1. BaNiS2 (P4/nmm), (001) surface, 8.8 Å film: vdW-DF-cx average DOS within approximately ±0.2 eV of the Fermi level 0.469 states/eV per atom
2. anti-rutile Ti2N(001), 6.1 Å thin film: DFT-PBEsol average DOS within approximately ±0.2 eV of the Fermi level 0.995 states/eV per atom
3. tetragonal Sr3Hg2(100) (P4/mbm, #127), 9.1 Å thin film: r2SCAN+SOC (remark: doubtful) average DOS within approximately ±0.2 eV of the Fermi level 0.778 states/eV per atom
4. monoclinic ordered Hf0.8Ti0.2C (C2/m, #12): DFT-PBE average DOS within approximately ±0.2 eV of the Fermi level 0.136 states/eV per atom
5. alpha-TiCl3, ultrathin sheet, layer number N = 1: PBE+D3(BJ) average DOS within approximately ±0.2 eV of the Fermi level 0.681 states/eV per atom, spin polarization near EF 99.99 %, maximum local spin moment 0.740 Bohr magnetons
6. orthorhombic TaMo(100) (Cmmm, #65), 6.4 Å thin film: DFT-PBE average DOS within approximately ±0.2 eV of the Fermi level 1.740 states/eV per atom
7. IrCoNiSi6 (I4mm), (100) surface, 3.8 Å film: DFT-PBE average DOS within approximately ±0.2 eV of the Fermi level 0.405 states/eV per atom
8. monoclinic MoTe2 (P2_1/m, #11), ultrathin sheet, layer number N = 1: DFT (LDA) average DOS within approximately ±0.2 eV of the Fermi level 0.264 states/eV per atom